Calculated properties

Calculations on ZrRuNiSi2 in I-4m2, tetragonal with MACE-MPA-0 (machine-learned potential) yield an elastic constant C44 of 88.42 GPa, a Hill-averaged Poisson ratio of 0.314, a polycrystalline P-wave velocity of 6.660 km s⁻¹, an aggregate shear-wave velocity VS of 3.468 km s⁻¹ and a Debye temperature (elastic) of 471.3 K.
With PET-OMat-S (machine-learned potential), we obtain for PtCu4 in R-3m, rhombohedral a G_Hill of 61.50 GPa, an aggregate Young's modulus Y (VRH) of 163.6 GPa, an elastic constant C11 of 270.7 GPa, an elastic constant C12 of 114.5 GPa, an elastic constant C13 of 105.3 GPa and an elastic constant C33 of 252.9 GPa.
With PET-OMat-S (machine-learned potential), we obtain for InScN2 in R3m, rhombohedral a G_Hill of 48.76 GPa, an aggregate Young's modulus Y (VRH) of 129.9 GPa, an elastic constant C11 of 209.1 GPa, an elastic constant C12 of 98.11 GPa, an elastic constant C13 of 82.02 GPa and an elastic constant C33 of 215.7 GPa.
Calculations on Na2VTeO6 in R3, rhombohedral with PBE+U yield an E_f of -2.08 eV per atom.